First-principles data

HSE06 ΔSCF on r²SCAN+rVV10 geometries predicts that a surface Hf atom (bonded to 6 O, and to N of the adsorbate; 1.4 Å below the adsorbate-free surface's top heavy atom) beside intact adsorbed trisilylamine on bare, unpassivated (-111) surface of the monoclinic polymorph of HfO2 (areal coverage of 0.76 per square nanometer) (remark: its lab check passed, but had no case like this; at best metastable, as a reacted form is lower; less sure for a transition metal in a compound) has a core-level Hf 4f7/2 binding-energy shift (relative to the substrate's own line) of 0.02 eV.